We ran HSE06 on Ir at the Ga position (Ir_Ga) in monoclinic InGaZnO4 (IGZO) [P2/m] (Ga and Zn ordered in rows, charge 0, spin 1, about Cs symmetry, nucleus: Zn with 4 O at 1.96 to 2.00 Å, 3.44 Å from the atom with the most spin, mean of 2 alike) and found that its zinc-67 nuclear quadrupole coupling constant (NQCC) is 5.37 MHz, its nuclear quadrupole coupling asymmetry η is 0.60, its site spin magnetisation (Voronoi-cell integration) is 0.008 electrons, its integrated s spin density inside the atomic PAW sphere is 0.002 electrons, its p-orbital spin population in the atom's PAW sphere is 0.002 electrons and its d-orbital spin population in the atom's PAW sphere is 0.004 electrons.

When Ag on Zn's site next to a vacancy of Zn in wurtzite ZnO [P63mc] (charge 0, spin 1/2, about Cs symmetry, nucleus: Zn with 4 O at 1.97 to 1.98 Å, 2.99 Å from the atom with the most spin) is calculated with HSE06, the zinc-67 nuclear quadrupole coupling constant (NQCC) is -0.67 MHz, the site spin magnetisation (Voronoi-cell integration) is -0.003 electrons, the integrated s spin density inside the atomic PAW sphere is -0.001 electrons and the p-orbital spin population in the atom's PAW sphere is -0.001 electrons.

We ran r²SCAN on HSE06 geometries on Ta on Sn's site next to Zn on Sn's site in rutile SnO2 [P42/mnm] (charge 0, spin 1/2, about Cs symmetry, nucleus: Zn with 5 O at 2.01 to 2.27 Å, part of the defect, 2.27 Å from the atom with the most spin) and found that its zinc-67 nuclear quadrupole coupling constant (NQCC) is 17.8 MHz and its site spin magnetisation (Voronoi-cell integration) is -0.004 electrons.

When a N–Zn defect pair (N_O–Zn_Al) in α-alumina [R-3c] (charge +1, spin 1/2, about C1 symmetry, nucleus: Zn with 4 O at 1.84 to 2.01 Å and 1 N at 2.22 Å, part of the defect, 2.22 Å from the atom with the most spin) is calculated with DD-PBE0 on HSE06 geometries (remark: this charge is never the stable one), the zinc-67 nuclear quadrupole coupling constant (NQCC) is -28.2 MHz and the site spin magnetisation (Voronoi-cell integration) is 0.018 electrons.

We ran DD-PBE0 on HSE06 geometries on Zn at the Ge position (Zn_Ge) in argutite (germanium dioxide) (charge 0, spin 1, about Cs symmetry, nucleus: Zn with 6 O at 1.94 to 2.09 Å, part of the defect, 2.09 Å from the atom with the most spin) and found that its zinc-67 nuclear quadrupole coupling constant (NQCC) is 36.5 MHz and its site spin magnetisation (Voronoi-cell integration) is 0.165 electrons.

We ran HSE06 on a Hf–Zn defect pair (Hf_Al–Zn_Al) in wurtzite aluminum nitride [P63mc] (charge +1, spin 1/2, about Cs symmetry, nucleus: Zn with 4 N at 1.96 to 2.19 Å, part of the defect, 2.19 Å from the atom with the most spin) and found that its zinc-67 nuclear quadrupole coupling constant (NQCC) is 49.0 MHz, its nuclear quadrupole coupling asymmetry η is 0.25, its site spin magnetisation (Voronoi-cell integration) is 0.050 electrons, its integrated s spin density inside the atomic PAW sphere is -0.012 electrons, its p-orbital spin population in the atom's PAW sphere is 0.021 electrons and its d-orbital spin population in the atom's PAW sphere is 0.042 electrons.

We ran DD-PBE0 on HSE06 geometries on interstitial Zn (Zn_i) in zinc-blende Si0.5Ge0.5 [F-43m] (an ordered alloy, charge +1, spin 1/2, about Td symmetry, nucleus: Zn with 4 Si at 2.50 Å and 6 Ge at 2.83 Å, part of the defect and with the most spin) and found that its zinc-67 nuclear quadrupole coupling constant (NQCC) is 0.00 MHz and its site spin magnetisation (Voronoi-cell integration) is 0.200 electrons.

We ran PBEsol on HSE06 geometries on Zn at the Ti position (Zn_Ti) in anatase titanium dioxide [I41/amd] (charge -1, spin 1/2, about C2v symmetry, nucleus: Zn with 6 O at 2.01 to 2.21 Å, part of the defect, 2.21 Å from the atom with the most spin) (remark: this charge is never the stable one) and found that its zinc-67 nuclear quadrupole coupling constant (NQCC) is 9.53 MHz and its site spin magnetisation (Voronoi-cell integration) is 0.004 electrons.

When a Zn–vacancy defect pair (Zn_Ga–V_As) in zinc-blende gallium arsenide [F-43m] (charge +1, spin 1/2, about Cs symmetry, nucleus: Zn with 3 As at 2.39 Å, part of the defect, 4.26 Å from the atom with the most spin) is calculated with r²SCAN on HSE06 geometries (remark: this charge is never the stable one), the zinc-67 nuclear quadrupole coupling constant (NQCC) is 53.7 MHz and the site spin magnetisation (Voronoi-cell integration) is 0.041 electrons.